We ran r²SCAN-D4//ωB97X-D3(BJ) on the gas-phase ion-pair formation e⁻ + HfCpCl → HfCl⁺ + Cp⁻ + e⁻ (remark: not checked against measurements; a ground state's spin is unsure) and found that its thermochemical threshold at 0 K is 9.86 eV.

We ran PBE0-D3(BJ)//ωB97X-D3(BJ) on gaseous MoOClBr⁻ (doublet, anion of: bromochlorooxomolybdenum) and found that its Eel(quartet) − Eel(doublet) is 0.10 eV.